Calculated properties

When a neutral germanium-on-tin antisite defect in SnPtGe (F-43m, No. 216) (24-atom simulation cell) is calculated with PBEsol, the density of states within about 0.4 eV of the Fermi level is 0.407 states/eV per atom.
We ran PBEsol on a lithium substitutional on palladium (site 3 of 4) in Ti2Pd9Ge (P4/mmm, No. 123) (site fraction 1/36) and found that its density of states within about 0.4 eV of the Fermi level is 0.372 states/eV per atom.
When a neutral zirconium-on-niobium antisite defect in Zr2Ti2NbN5 (R3m, No. 160) (40-atom simulation cell) is calculated with r2SCAN (remark: doubtful: the cells may differ in a second way, such as a distortion that only some of them made, so their differences needn't come from the stated change), the density of states within about 0.4 eV of the Fermi level is 0.366 states/eV per atom.
When a nitrogen substitutional on carbon (site 1 of 3) in Zr6C5O (C2/m, No. 12) (site fraction 1/20) is calculated with r2SCAN, the density of states within about 0.4 eV of the Fermi level is 0.217 states/eV per atom.
We ran PBEsol on Nb5PdSe8 (Pm) (far pair) and found that its density of states within about 0.4 eV of the Fermi level is 0.431 states/eV per atom and its interaction energy of the pair (negative for attraction) is 0.023 eV.
When a neutral scandium vacancy (13-fold site) in Sc4CSe3 (Cmmm, No. 65) (32-atom simulation cell) is calculated with r2SCAN+SOC, the density of states within about 0.4 eV of the Fermi level is 0.313 states/eV per atom.
We ran PBEsol on Zn substituting for Co in TaIrCo4 (F-43m) (1 in 16) and found that its density of states within about 0.4 eV of the Fermi level is 1.289 states/eV per atom, its spin polarisation near the Fermi level is -44.34 %, its net spin moment of the cell is 18.48 μB and its largest spin moment on one atom is 1.299 μB.
When a neutral aluminum vacancy (site 2 of 3) in FeIr4Al3 (P4/mmm, No. 123) (32-atom simulation cell) is calculated with HSEsol, the density of states within about 0.4 eV of the Fermi level is 0.125 states/eV per atom, the spin polarisation near the Fermi level is 29.46 %, the net spin moment of the cell is 17.89 μB and the largest spin moment on one atom is 3.688 μB.
We ran LDA on PdGaO2 (P63/mmc) and found that its density of states within about 0.4 eV of the Fermi level is 0.185 states/eV per atom.
We ran LDA on CuNiO2 (C2/m) and found that its density of states within about 0.4 eV of the Fermi level is 0.590 states/eV per atom, its spin polarisation near the Fermi level is 48.48 % and its largest spin moment on one atom is 0.617 μB.
When a neutral aluminum-on-zinc antisite defect in Ti2ZnAl3 (P6_3/mmc, No. 194) (36-atom simulation cell) is calculated with PBEsol, the density of states within about 0.4 eV of the Fermi level is 0.645 states/eV per atom.
When a nickel substitutional on iridium (next to 6 Ir, 4 Mg and 4 Zr) in MgZr2Ir3 (P4/mmm, No. 123) (site fraction 1/12) is calculated with r2SCAN, the density of states within about 0.4 eV of the Fermi level is 0.509 states/eV per atom.
We ran r2SCAN on a neutral bismuth-on-tin antisite defect in LaSnBi2 (P4/mmm, No. 123) (32-atom simulation cell) and found that its density of states within about 0.4 eV of the Fermi level is 0.588 states/eV per atom.
When a neutral magnesium-on-ruthenium antisite defect (4-fold site) in MgRu6As4 (P-6m2, No. 187) (33-atom simulation cell) is calculated with PBEsol, the density of states within about 0.4 eV of the Fermi level is 0.594 states/eV per atom.
When a nitrogen substitutional on carbon in MgTi2C (R3m, No. 160) (site fraction 1/7) is calculated with r2SCAN+D3(BJ), the density of states within about 0.4 eV of the Fermi level is 0.649 states/eV per atom.
We ran MS-PBEl on a germanium substitutional on gallium in Pt4GaSi (P4/mmm, No. 123) (site fraction 1/4) (remark: doubtful) and found that its density of states within about 0.4 eV of the Fermi level is 0.233 states/eV per atom.